DFT results

r²SCAN gives the Si_Ga–Zn_Ga complex in CuAu-I ordered In₀.₅Ga₀.₅As (0 charge state, (001) monolayer superlattice of In and Ga planes approximating the largely random alloy) (remark: such values missed their lab check; one k-point can split like atoms by about 0.3 eV) an initial-state As 3d binding-energy shift from the perfect crystal (one atom 1.3 Å from the defect's centre) of 0.04 eV, an initial-state As 3d binding-energy shift from the perfect crystal (mean over 2 atoms 3.2 Å from the defect's centre, the lower in value of 2 sorts there) of -0.29 eV, an initial-state As 3d binding-energy shift from the perfect crystal (mean over 2 atoms 3.2 Å from the defect's centre, the higher in value of 2 sorts there) of 0.30 eV, an initial-state As 3d binding-energy shift from the perfect crystal (one atom 4.3 Å from the defect's centre, the lower in value of 2 sorts there) of -0.31 eV and an initial-state As 3d binding-energy shift from the perfect crystal (one atom 4.3 Å from the defect's centre, the higher in value of 2 sorts there) of 0.34 eV.